With vdW-DF-cx, we obtain for a nitrogen-for-selenium substitution (N_Se) (next to 2 Pd and 1 Sn) in PdSnSe₄ in C2/m, #12 (1 out of 24) (remark: doubtful: it includes the strain energy of another functional's geometry) a substitution energy of 2.9 eV. Calculations on Pd substituting for Ti (site 1 of 2) in La4Ti3O12 in R-3 (1 in 6) with HSE yield a substitution energy of 9.1 eV. With r²SCAN, we obtain for an oxygen-for-carbon substitution (O_C) in TiTaC₂ in I4₁/amd, #141 (1 out of 16) a substitution energy of -3.2 eV. Calculations on an aluminum-for-tin substitution (Al_Sn) in PdAu₆Sn in P-6m2, #187 (1 out of 6) with GGA-PBEsol yield a substitution energy of -0.8 eV. With MACE-MPA-0 (machine-learned potential), we obtain for Hf substituting for Sc (14-fold site) in Sc4PtPd2Zn in R-3m (1 in 16) a substitution energy of 0.5 eV. With r²SCAN, we obtain for a tin-for-aluminum substitution (Sn_Al) (next to 8 Al and 6 Cr) in CrAl₂ in Cmcm, #63 (1 out of 32) a substitution energy of 1.3 eV. Calculations on Zn substituting for Al in MnAl2Si in P63/mmc (1 in 16) with mBEEF (remark: doubtful: it includes the strain energy of another functional's geometry) yield a substitution energy of 0.5 eV. With GGA-PBEsol, we obtain for a sulfur-for-oxygen substitution (S_O) (next to 1 Ti) in Ba₃ZrTi₂O₉ in Amm2, #38 (1 out of 18) a substitution energy of 3.4 eV. With MACE-MPA-0 (machine-learned potential), we obtain for W substituting for Ta in Ta2GaC MAX phase in P63/mmc (1 in 16) a substitution energy of 1.0 eV. Calculations on a phosphorus-for-selenium substitution (P_Se) (site 2 of 5) in Hf₅S₃Se₅Te₂ in P3m1, #156 (1 out of 15) with PET-OMat-S (machine-learned potential) (remark: doubtful: it includes the strain energy of another functional's geometry) yield a substitution energy of 1.3 eV. With rev-vdW-DF2, we obtain for an antimony-for-tellurium substitution (Sb_Te) (site 4 of 4) in TiGeTe₄ in Cmc2₁, #36 (1 out of 24) (remark: doubtful: it includes the strain energy of another functional's geometry) a substitution energy of 0.5 eV. Calculations on an yttrium-for-scandium substitution (Y_Sc) (site 1 of 3) in Sc₅SiS₅ in C2/m, #12 (1 out of 20) with r²SCAN+SOC (remark: doubtful: it includes the strain energy of another functional's geometry) yield a substitution energy of -0.2 eV. Calculations on a phosphorus-for-sulfur substitution (P_S) (next to 4 Sn and 2 Sr) in SrSnS₂ in Pmc2₁, #26 (1 out of 16) with GGA-PBEsol yield a substitution energy of 1.7 eV. Calculations on a manganese-for-iron substitution (Mn_Fe) (site 2 of 2) in Fe₂TlSnO₆ in R3, #146 (1 out of 8) with r²SCAN (remark: doubtful: the cells may differ in a second way, such as a distortion that only some of them made, so their differences needn't come from the stated change) yield a substitution energy of -1.4 eV. Calculations on a silver-for-gold substitution (Ag_Au) in LaAuBi in P6₃/mmc, #194 (1 out of 12) with HSE yield a substitution energy of 0.4 eV. With DFT-LDA, we obtain for a mercury-for-silver substitution (Hg_Ag) (site 1 of 2) in BaAg₂SnSe₃Te in P1, #1 (1 out of 8) (remark: doubtful: it includes the strain energy of another functional's geometry) a substitution energy of 0.1 eV. Calculations on a manganese-for-ruthenium substitution (Mn_Ru) in Heusler VRu₂Ga (1 out of 16) with r²SCAN+rVV10 yield a substitution energy of 0.9 eV. Calculations on a molybdenum-for-titanium substitution (Mo_Ti) in Ti₃Ir₂In₃ in P-62m, #189 (1 out of 9) with MACE-MPA-0 (machine-learned potential) yield a substitution energy of 1.7 eV. Calculations on a zinc-for-aluminum substitution (Zn_Al) (site 7 of 8) in Al₈PAs₃Sb₄ in Pm, #6 (1 out of 16) with PET-OMat-S (machine-learned potential) yield a substitution energy of 0.5 eV. With HSE, we obtain for Mg substituting for Sc (site 2 of 2) in Y3Sc2In3N8 in Cm (1 in 4) (remark: doubtful: it includes the strain energy of another functional's geometry) a substitution energy of 4.4 eV. With HSE, we obtain for a thallium-for-gallium substitution (Tl_Ga) in BaSr₂Ga₂Al₃ in P6₃/mmc, #194 (1 out of 8) (remark: doubtful: it includes the strain energy of another functional's geometry) a substitution energy of 0.3 eV. With GGA-PBEsol, we obtain for Au substituting for Nb in A15 Nb3Al in Pm-3n (1 in 24) a substitution energy of -0.7 eV. Calculations on a sodium-for-cadmium substitution (Na_Cd) in Cu₂CdGeS₃Se in Cm, #8 (1 out of 4) with GGA-PBEsol yield a substitution energy of -0.4 eV. With rSCAN, we obtain for a lithium-for-magnesium substitution (Li_Mg) in MgPt₅As in P4/mmm, #123 (1 out of 4) (remark: doubtful: it includes the strain energy of another functional's geometry) a substitution energy of 1.2 eV. Calculations on a bromine-for-sulfur substitution (Br_S) in chalcopyrite copper indium sulfide in I-42d, #122 (1 out of 16) with HSE (remark: doubtful: it includes the strain energy of another functional's geometry) yield a substitution energy of 1.5 eV. Calculations on Se substituting for P in KMoPO5Cl in P4/nmm (1 in 4) with r²SCAN+D3(BJ)-ATM yield a substitution energy of 6.0 eV. With r²SCAN, we obtain for a silicon-for-germanium substitution (Si_Ge) in CaYAuGe in F-43m, #216 (1 out of 8) a substitution energy of 0.5 eV. Calculations on a phosphorus-for-sulfur substitution (P_S) in CsAcS₂ in R-3m, #166 (1 out of 14) with r²SCAN+D3(BJ) yield a substitution energy of 3.6 eV. With HSE, we obtain for a scandium-for-titanium substitution (Sc_Ti) in TiCu₂Al₄ in R3m, #160 (1 out of 4) a substitution energy of 0.6 eV. With HSE, we obtain for Zr substituting for Ta in TaW3 in P4/mmm (1 in 8) a substitution energy of 1.1 eV. Calculations on a sodium-for-strontium substitution (Na_Sr) in SrCaHgP₂ in Cmc2₁, #36 (1 out of 6) with HSE (remark: doubtful: it includes the strain energy of another functional's geometry) yield a substitution energy of 2.5 eV. Calculations on a silver-for-silicon substitution (Ag_Si) in beta-silicon nitride (1 out of 18) with HSE (remark: doubtful: it includes the strain energy of another functional's geometry) yield a substitution energy of 11.3 eV.